We ran DFT-HSE06 on a (100) film of Mn₂Ga₅ (about 9 Å thick, with Sn for the outermost Ga) and found that its calculated band gap is 0.00 eV.

When trigonal SrFe₂O₆ (P3̄1m) is calculated with r²SCAN+rVV10 (remark: doubtful), the mean electron effective mass is 1.76 m_e.

When the rhombohedral strontium zinc oxide(112̄0) surface (R3̄m) (7.6 Å film) is calculated with EV93, the ionization energy is 4.18 eV.

We ran v2-sregTM on zirconium replacing niobium in cubic TiNbV₄ (F4̄3m) (1 in 4) and found that its density of states within about 0.4 eV of the Fermi level is 1.763 states/eV per atom.